Simulation summary

When the reaction Hf* + 4 F* + 3 HCl(g) → Hf vacancy + HfFCl3(g) + 3 HF(g) at a top Hf atom (originally bonded to 5 F and 1 O) on amorphous HfO2 film surface carrying 6.7 fluorine atoms per nm² (1.19 nm² surface cell) is calculated with rev-vdW-DF2//r²SCAN+rVV10 (remark: r2SCAN+rVV10 missed its lab check on which materials etch; one patch of a glass that a learned potential made; the surface is metastable, as it has a lower form), the overall reaction energy per removed atom is 4.03 eV.
When the reaction Al* + 3 F* + 3 CH4(g) → Al vacancy + Al(CH3)3(g) + 3 HF(g) at a top Al atom (originally bonded to 3 F and 3 O) on (0001) surface of fluorinated α-Al2O3, 10.2 F atoms/nm² (rebuilt surface, 1.37 nm² simulation cell) is calculated with HSE06-D3(BJ)//r²SCAN+rVV10 (remark: r2SCAN+rVV10 missed its lab check on which materials etch; the starting site has a lower form; the surface has many rebuilt forms, and lower ones may exist), the overall reaction energy per removed atom is 10.11 eV.
We ran HSE06-D3(BJ)//r²SCAN+rVV10 on the reaction Al* + 3 F* + Sn(acac)2(g) → Al vacancy + AlF2(acac)(g) + SnF(acac)(g) at a top Al atom (originally bonded to 5 F) on α-AlF3(01-12) at its fivefold-coordinated site (1.92 nm² surface cell) (remark: r2SCAN+rVV10 missed its lab check on which materials etch) and found that its overall reaction energy per removed atom is 3.81 eV.